Computed values

Calculations on an Ir atom (bonded to 5 C, and to 3 Ir of the surface) of intact adsorbed (1,5-cyclooctadiene)(ethylcyclopentadienyl)iridium on bare Ir(111) surface (surface coverage 0.63 nm⁻²) with RPBE ΔSCF on r2SCAN+rVV10 geometries (remark: its lab check passed, but had no case like this; partly dissociated, with a bond stretched by over 18%; less sure for a transition metal in a compound) yield a binding energy of the Ir 4f7/2 photoemission line (zero at the Fermi level, calibrated using one measured line) of 60.77 eV and an EB(Ir 4f7/2) − EB(substrate Ir 4f7/2) of -0.04 eV.